First-principles data

Formula & Case & Theory & Remark & Result \\
\hline
As DB with one Al, one Ga and one In back bond near the Al$_2$O$_3$/As-terminated In$_{0.5}$Ga$_{0.5}$As(001) interface & 1.0 Å into the In0.5Ga0.5As from interface 2, the lower As-terminated (001) face of In0.5Ga0.5As against Al2O3, total charge -1, reaction: As-H → bare As + H in a nearby bond & HSE & one path at one site in one model; the bonds that change differ from those named; not checked against measurements & forward barrier 0.96 eV; reverse barrier 0.89 eV; reaction energy (final less initial state) 0.07 eV \\
an O vacancy near the interface of Al-doped HfO2/SiO2 on Si(001) & 0.8 Å into the amorphous SiO2 from interface 2, the first interface of SiO2 with HfO2, total charge 0, reaction: Si-Si + H2 → Si-H + H-Si & HSE & one path at one site in one model; an end point may not be fully relaxed; may include a change elsewhere in the stack; more than one step, with one saddle converged; not checked against measurements & forward barrier 2.65 eV \\
dangling bond of O3≡Si• type near the SiO$_2$/Si$_{0.75}$Ge$_{0.25}$(110) interface (Si$_{0.75}$Ge$_{0.25}$ strained to Si) & 4.3 Å into the amorphous SiO2 from interface 2, total charge 0, reaction: Si• + HCl → Si-Cl + H & r²SCAN & one path at one site in one model; an end point may not be fully relaxed; a higher saddle may be missing; not checked against measurements & forward barrier 0.66 eV; reverse barrier 1.49 eV \\
unsaturated bond on a Si atom bonded to three O atoms, close to the interface of SiO$_2$ on Si(001) & 3.1 Å into the amorphous SiO2 from interface 1, total charge 0, reaction: Si-H + H2O → Si-OH + H2 & HISS & one path at one site in one model; not checked against measurements & forward barrier 1.86 eV; reverse barrier 2.60 eV; reaction energy (final less initial state) -0.74 eV \\